| Crystal | Space group | Case | Functional | Result |
|---|---|---|---|---|
| Ta4N5 | I4/m | - | r2SCAN meta-GGA | elongation of the Wulff polyhedron 1; particle flatness (Wulff model) 1.02; largest {hkl} Wulff area fraction 60 %; Wulff-shape surface energy Σγ_hkl A_hkl/ΣA_hkl 1.60 J/m²; E_f of a 5 nm nanoparticle -1.108 eV atom⁻¹; sphericity (Wulff construction) 0.83 |
| RbNi12CuZn9Sb2 | P4/mmm | - | r2SCAN meta-GGA | net magnetization 0.00 μB per atom |
| Cu3SeCl2 | Imm2 | - | r2SCAN meta-GGA | rigidity modulus 15 GPa; elastic modulus 40 GPa |
| alpha-LiGaO2 | R-3m | (0001) surface | r2SCAN+rVV10 | surface formation energy 1.33 J/m² |
| HfTi2Nb2C4As | R-3m | - | r2SCAN meta-GGA | net magnetization 0.00 μB per atom |
| Nb3Pd2Pt6Au | C2/m | (001) surface | r2SCAN meta-GGA | E_vac − EF 4.95 eV |
| Li2Mg2Hg3Al2S9 | Cm | (132) surface | r2SCAN+rVV10 | surface formation energy 0.63 J/m² |
| tristrontium tungstate | P2_1/c | - | r2SCANh | formation energy from the elements -2.97 eV atom⁻¹ |
| Cs2Cu2TiGeS6 | C2 | - | r2SCAN+rVV10 | atomic volume 25.7 Å³/atom |
| Cu2AuTaTe4 | P-42m | - | r2SCAN+rVV10 | net magnetization 0.00 μB per atom |
| Ti3O4 | C2/m | - | r2SCAN+U | rigidity modulus 81 GPa; elastic modulus 207 GPa |
| Y3Ga5O12 | Ia-3d | (100) surface | r2SCAN meta-GGA | surface formation energy 1.70 J/m² |
| Pa2Ni9P | P-6m2 | - | r2SCAN meta-GGA | volumetric mass density 10.73 g/cm^3; decomposition energy (negative if stable) 63 meV atom⁻¹; cohesive energy (E_coh) 5.27 eV atom⁻¹; electronic DOS g(EF) 0.62 per eV per atom |
| ZrTa2C3 | Fddd | - | r2SCAN meta-GGA | volumetric mass density 11.60 g/cm^3; decomposition energy (negative if stable) 0 meV atom⁻¹; cohesive energy (E_coh) 8.23 eV atom⁻¹; electronic DOS g(EF) 0.28 per eV per atom |
| Ti2Ta2AlC3 | P6_3/mmc | - | r2SCAN meta-GGA | net magnetization 0.00 μB per atom |
| Gd3Ir | Pnma | (031) surface | r2SCAN+rVV10 | surface formation energy 1.13 J/m² |